Calculated properties

[EAM (force field)] W2Mo (space group Cmcm): softest optical mode frequency at q = 0 (negative if unstable) = 117.7 cm^-1
[DFT-PBEsol] Sr2Sc (space group I4/mmm): softest optical mode frequency at q = 0 (negative if unstable) = 81.87 cm^-1